Computed values

Formula  Symmetry  System  Method  Density of states within about 0.4 eV of the Fermi energy [states/eV per atom]
hexagonal Hg2Th(11-20)  P6_3/mmc, hexagonal  9.7 Å film  r2SCAN  0.899